the reaction SiI3N(C(CH3)(NCH3))(CH3)* → Me-amd* + SiI3* on Ni/Si-terminated NiSi(111), Me-amd: N,N'-dimethylacetamidinate; optB88-vdW//rev-vdW-DF2 (remark: not checked against measurements; a lower, chelated state may have been missed); ΔE_rxn (species adsorbed separately): -1.90 eV